When the reaction Sn-O + H2 → Sn-H + H-O of one molecule with one Sn-O bond in amorphous ZnSnO3 (at one 1.96 Å bond picked for a low product, with the attacked Sn bonded to 5 O, and the leaving O to 1 Sn and 2 Zn at angles of 110° and 112° to the bond, with the molecule beside it, before it reacts) is calculated with r²SCAN+rVV10 (remark: a learned potential made the glass), the Bader charge on the attacked Sn atom is 2.45 e, the AIM charge on the departing oxygen atom is -1.24 e, the atoms-in-molecules (AIM) net charge of the molecule's attacking hydrogen is 0.03 e and the transferred-H Bader charge is -0.05 e.